According to DFT (r2SCAN), Mg3 Rh3 Si8 [F-43m, cubic] has a R at λ = 450 nm of 47 %, a R at λ = 550 nm of 44 %, a R at λ = 633 nm of 53 % and a R at λ = 650 nm of 54 %.

According to DFT (r2SCAN), Pt3Ag [P4/mmm] has a R at λ = 450 nm of 64 %, a R at λ = 550 nm of 70 %, a R at λ = 633 nm of 73 % and a R at λ = 650 nm of 73 %.

At the DFT (r2SCAN) level, BaCuIn4 [Pmma] shows a R at λ = 450 nm of 70 %, a R at λ = 550 nm of 69 %, a R at λ = 633 nm of 67 % and a R at λ = 650 nm of 66 %.

According to DFT (r2SCAN), Fe1 Si2 Zr6 [P-62m, hexagonal] has a R at λ = 450 nm of 49 %, a R at λ = 550 nm of 53 %, a R at λ = 633 nm of 55 % and a R at λ = 650 nm of 56 %.

According to DFT (r2SCAN), Ir4 La3 P4 [Immm, orthorhombic] has a R at λ = 450 nm of 43 %, a R at λ = 550 nm of 46 %, a R at λ = 633 nm of 44 % and a R at λ = 650 nm of 44 %.

According to r2SCAN+rVV10, La2 P1 Sb1 [P4/mmm, tetragonal] has a R at λ = 450 nm of 35 %, a R at λ = 550 nm of 32 %, a R at λ = 633 nm of 34 % and a R at λ = 650 nm of 34 %.

At the DFT (r2SCAN) level, Ag4 Ga2 Mg1 Zn2 [C2/m, monoclinic] shows a R at λ = 450 nm of 78 %, a R at λ = 550 nm of 75 %, a R at λ = 633 nm of 76 % and a R at λ = 650 nm of 76 %.

According to DFT (r2SCAN), MgHf4Ru5 [P4/mmm] has a R at λ = 450 nm of 47 %, a R at λ = 550 nm of 46 %, a R at λ = 633 nm of 51 % and a R at λ = 650 nm of 51 %.